Calculated properties

| Crystal | Symmetry | System | Functional | Remark | κ_lat(300 K) at a defect concentration of 1×10²¹ cm⁻³ [W m-1 K-1] |
|---|---|---|---|---|---|
| 4H-SiC | P63mc | Ca on Si's site, 4H polytype, quasi-cubic (k) Si site, charge +1, 3 unpaired electrons, no free-carrier scattering, averaged over directions | PBEsol (partly with r2SCAN force constants) + T-matrix and Boltzmann transport | the same calculation in r2SCAN missed its lab check on dopants that give free carriers; the defect's scattering is probably a little low; leaves out scattering by the defect's spin or reorientation; rough, as it's largely extrapolated to long waves; from a small supercell, whose images affect the defect strongly | 49.6 |